## a-Ga-Zn-O (cation ratio Ga:Zn = 1:1), Ga atom (neighbours O at 1.85, 1.85 and 1.92 Å; H at 1.54 Å; nearest metal Ga at 3.08 Å; 1.54 Å from the defect) at an O vacancy holding two H (charge 0; as two H on metals; the missing O was bonded to 2 Ga and 1 Zn; nearest metals Ga at 1.7 Å, Ga at 2.9 Å, Ga at 3.1 Å, Zn at 3.6 Å and Ga at 3.7 Å)
HSE06 ΔSCF on r2SCAN geometries results
remark: not checked against measurements; a learned potential made the glass; includes a lasting rearrangement of the glass
Ga 2p XPS binding energy shift vs. the mean over Ga atoms in the defect-free film: -0.25 eV

## cubic Y₂O₃, Si-for-Y substitution adjacent to a vacancy on the O sublattice (Si_Y–V_O), charge 0, spin 1/2, on the Y site with 6 O at a mean 2.28 Å, about C1 symmetry, nucleus: O with 1 Si at 1.69 Å and 3 Y at 2.42 to 2.47 Å, 1.69 Å from the atom with the most spin
HSE06 results
remark: this charge is never the stable one
p-projected spin magnetization within the atom's PAW sphere: 0.030 electrons

## wurtzite GaN with Li on 8.33% of the cation sites and Ti on 16.7% of the cation sites, stress-free, one quasi-random Ga36Ti8Li4N48 cell
r2SCAN results
remark: the same calculation in r2SCAN+rVV10 missed its lab check
εxx^∞ (x ⊥ c): 5.88
high-frequency dielectric constant parallel to the c axis: 6.07

## zinc-blende GaAs (space group F-43m, cubic), N-for-As substitution adjacent to H at an interstitial site (N_As–Hᵢ), charge 0, spin 1/2, about C3v symmetry, nucleus: As with 4 Ga at 2.45 to 2.48 Å, 8.4 Å from the atom with the most spin, mean of 6 alike
r2SCAN on HSE06 geometries results
remark: the isotropic part lacks core polarization; in a test radical the isotropic part was over 25% off the all-electron value
⁷⁵As isotropic hfcc: 4.29 MHz
b(⁷⁵As) (anisotropic hf term, A∥ = a + 2b): 0.35 MHz

## alpha-GaN, B-for-Ga substitution adjacent to a Fe-for-Ga substitution (B_Ga–Fe_Ga), charge +1, spin 3, about C1 symmetry, nucleus: Ga with 4 N at 1.93 to 1.95 Å, 3.16 Å from the atom with the most spin
HSE06 results
remark: a state with opposed spins is lower; not HSE06's ground state; the isotropic part lacks core polarization
A_iso(⁶⁹Ga): -11.2 MHz
⁶⁹Ga anisotropic hyperfine parameter b (A∥ = a + 2b): 0.89 MHz

## initially bare Mo(110), then modified (added N: 3.6 per nm²), recoil ejection of Mo from the surface, kick along the outward normal to the Mo atom, which has 10 Mo-Mo and 1 Mo-N bonds to the surface and lies 1.08 Å below the highest atom, 0.84 nm² cell at 0 K
r2SCAN results
mean length of its Mo-Mo bonds to the surface before the kick: 2.89 angstrom
initial length of the Mo–N bond to the surface: 1.96 angstrom
net Bader charge of the kicked molybdenum atom prior to recoil: 0.34 e
mean Bader charge ⟨q_Mo⟩ of its bonding partners before the recoil: 0.14 e
mean Bader charge ⟨q_N⟩ of its bonding partners before the recoil: -1.15 e

## monoclinic ZnGaInO₄ (space group P2/m, monoclinic), Li-for-Zn substitution adjacent to a W-for-In substitution (Li_Zn–W_In), Ga and Zn ordered in rows, charge 0, spin 1, on the In site with 6 O at a mean 2.19 Å, about C1 symmetry, nucleus: In with 6 O at 2.14 to 2.23 Å, 3.33 Å from the atom with the most spin, mean of 2 alike
HSE06 results
remark: sensitive to the k-mesh; the isotropic part lacks core polarization
¹¹⁵In hyperfine A-tensor eigenvalue with the smallest absolute value: 225 MHz
principal ¹¹⁵In hyperfine coupling constant of intermediate magnitude: 226 MHz
largest-magnitude principal value of the ¹¹⁵In hyperfine tensor: 233 MHz

## orthorhombic RhSi (space group Pnma, orthorhombic), Rh vacancy migration, host-atom diffusion, axes with c > a > b, element-rich limits at μi = μi(pure element) or where a vacancy formation energy reaches zero, other compounds neglected
PBEsol on r2SCAN geometries results
remark: the same calculation in r2SCAN missed its lab check; diffusion in real samples may be far faster
activation energy of diffusion with equilibrium vacancies, Rh-rich: 5.72 eV
activation energy of diffusion with equilibrium vacancies, Si-rich: 3.95 eV

## cobalt substituted for titanium at the (131) twin boundary in C54-structured TiSi₂, substituted atom: Ti, distance to boundary plane: 3.2 Å, area per solute: 0.73 nm², axis convention: a < b < c
r2SCAN results
remark: not checked against measurements
bulk-to-segregation-site energy difference for the solute, substitutional in bulk TiSi₂ as reference (negative = exothermic segregation): 0.17 eV

## a Ga dangling bond (backed by two As and one O) near the interface of Al2O3 on Ga-terminated GaAs(001), 0.8 Å into the GaAs from interface 1, the upper cation-terminated (001) face of GaAs against Al2O3, total charge 0, reaction: among the atoms of Ga-H + HF, a step that breaks Ga-H, Al-O, Al-O, O-Al and F-H and forms Ga-O, O-Al, O-Al, Al-F, Al-F, Al-O, Al-O and H-H
r2SCAN+rVV10 + transition-state theory with a kT/h prefactor results
remark: one path at one site in one model; a more direct path may be much lower; the products have a lower arrangement; not checked against measurements
log10 kr (s⁻¹, ZPE-corrected, T = 125 °C): -5.6
log10 kr (s⁻¹, ZPE-corrected, T = 400 °C): 2.2

## Zr at the coincidence interface of Ir(111) with β-Si3N4(0001), one solute atom per 1.60 nm², matched at 25:3 surface cells, rotated by 30°, Si3N4 strained by 3.2% and 3.2%
r2SCAN results
remark: not checked against measurements; an idealized interface, with no sites tried inside the Si3N4; the fracture surfaces are metastable
free-surface segregation energy of a solute from a substitutional site in bulk Ir to the Ir fracture surface (negative if bound): -0.78 eV

## bare monoclinic HfO2(-111), surface Hf atom (bonded to 6 O, and to N of the adsorbate; 1.0 Å below the adsorbate-free surface's top heavy atom; one of 2 alike) beside intact adsorbed SiH(NMe2)3, coverage 0.76 per nm²
HSE06 ΔSCF on r2SCAN+rVV10 geometries results
remark: its lab check passed, but had no case like this; its calibration, in a metal, may not carry over; less sure for a transition metal in a compound
Hf 4f7/2 core ionization energy (relative to the vacuum level of the surface with no adsorbate, calibrated using one experimental peak): 21.60 eV

## β-Si₃N₄(0001) surface with 6.0 NH₂ and 6.0 NH groups per nm², Si atom (in Cl2H3N2Si; bonded to N and 2 Cl, and to N of the surface) of the adsorbed product of the step N-SiCl3* + N2H4 → N-SiCl2(NHNH2)* + HCl (earlier: SiCl4 binds at N-H and loses Cl as HCl), surface coverage 0.67 nm⁻²
r2SCAN ΔSCF on r2SCAN+rVV10 geometries results
remark: not checked against measurements; the product may have lower forms
Si 2p3/2 chemical shift referenced to the silicon atom bonded to 4 Cl in the free SiCl₄ molecule: -3.48 eV
ΔBE_initial(Si 2p3/2) vs. Si bonded to 4 Cl in SiCl₄(g): -2.55 eV
core-hole screening part of the Si 2p3/2 CLS relative to Si coordinated to 4 Cl in an isolated SiCl₄ molecule: -0.93 eV

## one Nb atom filling a monovacancy 3.9 Å beneath the Pd(100) surface
RPBE on rescaled rev-vdW-DF2 geometries results
remark: the same calculation in rev-vdW-DF2 missed its lab check on pure metals
E_sub (Nb replacing Pd, solid Nb and Pd as references): -2.73 eV

## hydroxylated monoclinic ZrO2(-111), with 4.5 bridging OH per nm², C atom (bonded to H, 2 C and Hf; C-C 1.41 to 1.42 Å, C-Hf 2.53 Å; one of 5 alike) of intact adsorbed HfCp2Cl2, coverage 0.75 per nm²
HSE06 ΔSCF on r2SCAN+rVV10 geometries results
remark: its lab check passed, but had no case like this; partly dissociated, with a bond stretched by over 18%; at best metastable, as a reacted form is lower; a bond of the surface opens
C 1s core ionization energy (relative to the vacuum level of the surface with no adsorbate, calibrated using one experimental peak): 289.30 eV

## a free-standing (0001) film of 6 cation layers cut from wurtzite (P63mc) ZnO, 2×2 cell, with 3 × (OH⁻ added on the positive face and H⁺ added on the negative face) per 36 Å² cell
r2SCAN+rVV10 results
remark: not checked against measurements
mean nearest-neighbor cation–anion distance in cation layer 1 from the polarization's positive face: 2.080 angstrom
mean nearest-neighbor cation–anion distance in cation layer 2 from the polarization's positive face: 1.974 angstrom
mean nearest-neighbor cation–anion distance in cation layer 3 from the polarization's positive face: 1.976 angstrom
mean nearest-neighbor cation–anion distance in cation layer 4 from the polarization's positive face: 1.976 angstrom
mean nearest-neighbor cation–anion distance in cation layer 5 from the polarization's positive face: 1.979 angstrom
mean nearest-neighbor cation–anion distance in cation layer 6 from the polarization's positive face: 1.970 angstrom

## zinc-blende SiC, Ag-for-Si substitution (Ag_Si), most favourable atomic arrangement for each defect charge
HSE06 results
remark: the spin is unsure; not checked against measurements
(0/-1) CTL above the VBM: 1.62 eV
dε(0/-1)/dP, referenced to the VBM: 3 meV/GPa
pressure coefficient of the energy separation from the (0/-1) level up to the CBM: -6 meV/GPa

## dried amorphous SiO2, with strained, exposed Si and 1.4 free OH per nm², reaction O-H* + WF6 → O-WF5* + HF (first ligand exchange), cell area 1.45 nm²
rev-vdW-DF2//r2SCAN+rVV10 results
remark: r2SCAN+rVV10 missed its lab check on barriers; may bind too strongly, as part of the slab is held; one patch of a glass that a learned potential made
ΔE‡ relative to the adsorbed reactants: 0.78 eV
overall activation energy (maximum energy increase from any state to any later state, including desorption): 0.78 eV

## O vacancy in the vicinity of the a-SiO₂/a-ZrO₂ interface, interface 2, depth 2.0 Å into a-ZrO₂, 3 zirconium neighbors
r2SCAN results
remark: one site in one model; the glass itself may hold the carrier; a lower structure may be missing; the same calculation in HSE06 missed its lab check
thermodynamic transition level ε(+2/0) relative to the valence band maximum of amorphous ZrO₂: 3.90 eV

## N on O's site near the interface of amorphous Al2O3 on amorphous InGaZn4O7, 6.4 Å into the amorphous InGaZn4O7 from interface 1, at a site bonded to 1 Ga + 1 In + 2 Zn, Fermi level at the VBM of amorphous InGaZn4O7, against N2 molecules and O2 molecules
HISS results
remark: one site in one model; a nearby site is lower; a lower state of another sort isn't counted; includes a wider rearrangement of the stack; not converged with the cell's size; not checked against measurements
E^f (q = +5): -4.96 eV

## gaseous SiH3(OAc), name: (acetato)silane
binary-encounter-Bethe (BEB) theory on G0W0 levels//ωB97X-D3(BJ) results
remark: not checked against measurements
E(σ_max) for electron-impact ionization: 81 eV

## rutile TiO2 (space group P42/mnm), Os on Ti's site, net spin 1 μB at charge +3 and 2 μB at charge +2
DD-r2SCAN results
remark: depends on the cell's size; such values missed their lab check
E(q = +3, Req of q = +2) − E(q = +3, Req of q = +3): 0.75 eV
Huang–Rhys factor in charge state +3, starting from the geometry of charge state +2: 14
effective vibrational energy ħΩ of the charge +3 state along the +3/+2 configuration coordinate: 44 meV
E(q = +2, Req of q = +3) − E(q = +2, Req of q = +2): 0.72 eV
Huang–Rhys factor in charge state +2, starting from the geometry of charge state +3: 13
effective vibrational energy ħΩ of the charge +2 state along the +3/+2 configuration coordinate: 44 meV

## amorphous InGaZnO_x (In/Ga/Zn molar ratio 1/3/6), Ga atom (with a share of the trapped electrons; neighbours O at 1.89, 1.90 and 2.04 Å; nearest metal Zn at 2.61 Å; 1.52 Å from the defect) at an O vacancy (charge 0; the missing O was bonded to 2 Ga and 2 Zn; nearest metals Ga at 1.5 Å, Zn at 1.6 Å, Zn at 2.3 Å, Ga at 2.7 Å and Ga at 3.5 Å)
HSE06 on r2SCAN geometries results
remark: such values missed their lab check; a learned potential made the glass
⁷¹Ga NMR quadrupolar coupling parameter C_Q: 24.0 MHz
EFG asymmetry parameter η: 0.68

## CHCHCHCC on the (100) surface of iridium
rev-vdW-DF2 results
net atoms-in-molecules (AIM) charge of the adsorbate: -0.68 e
adsorption-induced work function change at a coverage of one adsorbate per 1.19 nm²: -0.62 eV
ω_max of the adsorbate (harmonic): 3039 cm^-1

## CO₂ on a free-standing WS₂ monolayer, molecular adsorption, coverage 0.72 nm⁻²
r2SCAN+rVV10 results
net QTAIM charge of the adsorbate: -0.02 e
vacuum-level change caused by the adsorbate: -0.01 eV

## Na₂Si₂O₅ in non-crystalline form, reaction Na-O + H2 → Na-H + H-O of one molecule with one Na-O bond, one representative site: d(Na–O) = 2.23 Å, attacked Na neighbors 5 O, leaving O neighbors 1 Si + 3 Na, ∠Na–O–X = 97°, 97°, 134° from this bond
PBE0-D3(BJ) on r2SCAN+rVV10 geometries results
remark: a learned potential made the glass; the attacked bond doesn't fully break
calculated transition-state band gap at Γ: 4.90 eV
calculated Γ-point band gap of the product supercell: 4.87 eV

## hexagonal AlTa₂C (space group P6₃/mmc, hexagonal), V_Al–Cl complex
r2SCAN+rVV10 on rescaled r2SCAN geometries results
remark: not checked against measurements
common logarithm of the vacancy content per matrix atom that puts half of the Cl in Cl–vacancy complexes at 100 °C: -33.3
common logarithm of the vacancy content per matrix atom that puts half of the Cl in Cl–vacancy complexes at 400 °C: -18.8
common logarithm of the vacancy content per matrix atom that puts half of the Cl in Cl–vacancy complexes at 800 °C: -12.1

## amorphous InGaZnO_x (In/Ga/Zn molar ratio 2/3/1), In atom (bonded to 5 O and 1 H; to 6 O without the defect; 2.11 Å from the defect) at an O vacancy holding two H (charge +2; as one H on metal and a hydroxyl; the missing O was bonded to 1 In and 2 Ga; nearest metals Ga at 1.9 Å, In at 2.1 Å, Ga at 2.5 Å, In at 3.1 Å and Ga at 3.5 Å)
r2SCAN results
remark: not checked against measurements; a learned potential made the glass; without the cell's charged background, about 0.2 eV higher per unit of positive charge; with the core hole its sign may differ
initial-state In 1s core-level binding energy shift relative to the In average in the defect-free film: 0.84 eV
initial-state In 1s core-level binding energy shift relative to the same atom in the defect-free structure: 0.66 eV

## hexagonal BN, Al-for-B substitution adjacent to a Be-for-B substitution (Al_B–Be_B), at the measured lattice, charge 0, spin 1/2, about C1 symmetry, nucleus: N with 2 B at 1.42 Å and 1 Al at 1.77 Å, 2.7 Å from the atom with the most spin
HSE06 results
¹⁴N isotropic hyperfine coupling constant: 6.97 MHz
axial part b of the ¹⁴N hyperfine interaction (A∥ = a_iso + 2b): 3.18 MHz
CQ(¹⁴N): -1.64 MHz
EFG asymmetry parameter η: 0.11
spin-up minus spin-down electron count in the atom's Voronoi cell: 0.052 electrons
site-projected net spin of s character (PAW sphere): 0.003 electrons

## a-In-Ga-O (cation ratio In:Ga = 2:1), O atom (bonded to 2 In and 1 Ga; 2.53 Å from the defect) at an O vacancy (charge 0; the missing O was bonded to 4 In; nearest metals In at 1.8 Å, In at 2.1 Å, In at 2.3 Å, In at 2.7 Å and Ga at 3.7 Å)
r2SCAN results
remark: not checked against measurements; a learned potential made the glass; with the core hole its sign may differ
initial-state O 1s core-level binding energy shift relative to the O average in the defect-free film: 0.35 eV
initial-state O 1s core-level binding energy shift relative to the same atom in the defect-free structure: -0.08 eV

## a-Ga-Zn-O (cation ratio Ga:Zn = 1:2), Ga atom (bonded to 4 O at 1.82 to 1.87 Å), quenched sample no. 3, free of defects
LAK on r2SCAN geometries results
remark: such values missed their lab check; a learned potential made the glass; the sign means little, as η is near 1
⁷¹Ga NMR quadrupolar coupling parameter C_Q: -17.6 MHz

## Ni(CH₂CHCH₂)₂* → Ni(CH₂CHCH₂)(CH₂CCH₂)* + H* over Ni-terminated δ-phase Ni₂Si(100) (setting b < a < c) carrying 22.9 Ni atoms nm⁻², supercell area of 1.05 nm²
rev-vdW-DF2 results
remark: this method missed its lab check on clean surfaces' barriers; close to its periodic image, so may depend on the cell's size; an adsorbed state may be short-lived; the program warned about an electronic state; only an estimate, as no saddle converged
activation barrier relative to the adsorbed reactant: 0.93 eV